{"formula": "SnGe3", "sg": "I-42d", "xc": "mBEEF", "DOS near EF (about ±0.2 eV) [states/eV per atom]": 0.006}